With r2SCAN, we obtain for the (101) facet of magnesium monosulfide (MgS) in P4$_2$/mnm, no. 136 (10.5 Å film) a computed band gap of 3.71 eV.

With r2SCAN, we obtain for Ir replacing Ge (Ir$_{\mathrm{Ge}}$) in kesterite CZGeS (1 in 4) (remark: doubtful) a total spin moment per cell of 1 μB and a largest single-site spin moment (m$_{max}$) of 0.465 μB.

Calculations on magnesium wolframate (MgWO$_4$) in C2/c, no. 15 with rev-vdW-DF2 (remark: doubtful) yield a hole conductivity effective mass (directional harmonic mean) of 1.499 m_e.

With rVV10, we obtain for a sheet of SnGeBi4Te8 in P2/m (1 layer) a formation enthalpy of -0.15 eV atom⁻¹.

With WC, we obtain for Zn replacing Mo (Zn$_{\mathrm{Mo}}$) (site 1 of 2) in molybdenum mononitride (MoN) in P6$_3$/mmc, no. 194 (25% Zn) a DOS near E$_F$ (about ±0.4 eV) of 0.268 states/eV per atom.

With r2SCAN, we obtain for a neutral Cr-on-Co antisite in CrCoAl5 in P4/mmm (28-atom cell) a DOS near E$_F$ (about ±0.4 eV) of 0.403 states/eV per atom, a spin polarization near E$_F$ of -0.03 %, a total spin moment per cell of 14.36 μB and a largest single-site spin moment (m$_{max}$) of 3.313 μB.

With r2SCAN, we obtain for Ga$_2$O$_7$V$_2$ in C2/m, no. 12 a minimum distance between any two atoms of 1.718 Å.

Calculations on F$_8$Ni$_2$Pt(110) surface in C2/m, no. 12 (10.8 Å film) with r2SCAN (remark: not the ground state) yield an electron affinity χ of 5.02 eV.

Calculations on a neutral Au monovacancy (V$_{\mathrm{Au}}$) (3-fold site) in Au$_6$Ge$_3$Sr$_2$ in P31m, no. 157 (33-atom cell) with r2SCAN yield an average outward relaxation of the first-neighbor shell around the defect of -0.029 Å and a greatest distance moved by any host atom of 0.073 Å.

With HSE06+BSE, we obtain for β-cristobalite SiO2 in I-42d a binding energy E$_{bind}$ of the lowest momentum-direct exciton of 1.367 eV and an index of refraction n at a wavelength of 589 nm accounting for electron-hole attraction of 1.532. Measurements on SiO2 (quartz, P3121) find a refractive index of 1.544 (at 589 nm, birefringent). Measurements on SiO2 (α-quartz, P3121) find an exciton binding energy of 0.6 eV (single crystal, approximate, absorption edge minus first exciton peak).

Calculations on AlGa$_3$N$_6$Sc$_2$(010) surface in Cmmm, no. 65 (6.4 Å film) with r2SCAN yield an ionization energy of 3.77 eV.

With LDA, we obtain for Ni$_3$Pt(10-10) surface in R-3m, no. 166 (6.0 Å film) a DOS near E$_F$ (about ±0.2 eV) of 1.894 states/eV per atom, a spin polarization near E$_F$ of -71.67 % and a largest single-site spin moment (m$_{max}$) of 0.804 μB.

Calculations on the (11-20) surface of AuInBi in P63mc (9.0 Å film) with r2SCAN yield an electron work function of 3.83 eV.

Calculations on Ag$_2$Al$_2$SSe$_3$(100) surface in C2, no. 5 (16.3 Å film) with MACE-MPA-0 (machine-learned potential) yield a specific surface energy of 0.62 J/m².

With HSE06+D3, we obtain for a sheet of ZrSn3Se8 in P2/m (2 layers) an ionization energy of 6.64 eV.

With r2SCAN, we obtain for C$_2$KNa(010) surface in Pnma, no. 62 (13.6 Å film) an electron affinity χ of 0.75 eV.

Calculations on a nanosheet of AsSiTe$_2$Ti$_2$ in P-4m2, no. 115 (3 layers) with HSE06+D3(BJ) yield a computed band gap of 0.00 eV.

Calculations on Co$_2$PtV in R-3m, no. 166 with PBEsol (remark: doubtful) yield a DOS near E$_F$ (about ±0.4 eV) of 0.767 states/eV per atom, a spin polarization near E$_F$ of -25.92 % and a largest single-site spin moment (m$_{max}$) of 0.753 μB.

Calculations on Co$_4$Cr(110) surface in I4/m, no. 87 (11.6 Å film) with r2SCAN (remark: doubtful) yield a DOS near E$_F$ (about ±0.2 eV) of 1.007 states/eV per atom, a spin polarization near E$_F$ of -25.29 % and a largest single-site spin moment (m$_{max}$) of 2.844 μB.

With PBEsol, we obtain for a neutral Ta-on-Ge antisite (Ta$_{\mathrm{Ge}}$) (site 1 of 2) in Ge$_2$O$_8$TaY in I-4, no. 82 (24-atom cell, from the pure elements) (remark: doubtful: two programs disagree under PBEsol) a defect formation enthalpy ΔH$_f$ of -2.10 eV.

Calculations on a neutral Ag monovacancy (V$_{\mathrm{Ag}}$) (site 1 of 2) in Ag$_2$MgMnO$_4$ in P2/m, no. 10 (32-atom cell) with HSE06 yield a computed widest DOS gap near the Fermi level E$_F$ of 1.116 eV, a computed HOMO-LUMO gap of 0.056 eV, a total spin moment per cell of 11 μB and a largest single-site spin moment (m$_{max}$) of 3.051 μB.

With SOGGA, we obtain for Ca replacing Mg (Ca$_{\mathrm{Mg}}$) in BaMg$_2$Sb$_2$ in I4/mmm, no. 139 (1 in 18) a computed HOMO-LUMO gap of 0.054 eV.

With r2SCAN+SOC, we obtain for Ag substituting for Nb (site 2 of 2) in monoclinic Nb6C5 in C2/m (1 in 18) (remark: doubtful: it includes the strain energy of another functional's geometry) an energy of substitution of 4.58 eV.

Calculations on CuNi$_3$(110) surface in P4/mmm, no. 123 (8.7 Å film) with HSE06 (remark: doubtful: the run may have ended in a false, metastable or unconverged electronic or spin state) yield an electron work function of 4.31 eV.